First-principles data

* alpha-Al2O3 (R-3c), Mg on Al's site next to interstitial H, charge -1, spin 1/2, about C3 symmetry, nucleus: Mg with 1 H at 1.90 Å and 6 O at 1.99 to 2.07 Å, part of the defect, 1.9 Å from the atom with the most spin: DD-PBE0 on HSE06 geometries (remark: this charge is never the stable one; the isotropic part lacks core polarization) isotropic hyperfine constant a(²⁵Mg) 2.03 MHz, ²⁵Mg axial hyperfine parameter b (A∥ = a + 2b) -1.03 MHz
* nitrogen interstitial in the subsurface region of Ir(111), areal nitrogen concentration 1.7 nm⁻², lowest-energy configuration with the atom 2.15–4.3 Å below the surface: rev-vdW-DF2 height of the nitrogen atom over the uppermost atoms of the pristine surface -3.63 angstrom, d_min(N–Ir) 1.92 angstrom, Bader charge of the nitrogen atom -0.82 e
* CH₃CCHC(CH₂)O adsorbate on the Al/Co-terminated CoAl(110) facet: rev-vdW-DF2 net Bader charge of the adsorbate -1.68 e, ΔΦ (after minus before adsorption) at one adsorbate per 0.91 nm² -0.59 eV, highest-frequency harmonic mode of the adsorbate 3043 1/cm
* amorphous In-Ga-Zn oxide (In:Ga:Zn = 2:2:1), O atom (bonded to 1 In and 2 Ga at 1.84 to 2.09 Å), defect-free, quenched sample 2: r2SCAN with semicore states (remark: such values missed their lab check; a learned potential made the glass) ¹⁷O QCC (C_Q) 6.12 MHz